Calculated properties

* InGaAl4P6 [P3m1]: PBEsol (remark: doubtful: the cell and its end members may not have kept one structure) energy of mixing from GaAl2P3 and InAl2P3 in the P3m1 structure 3.878 meV/atom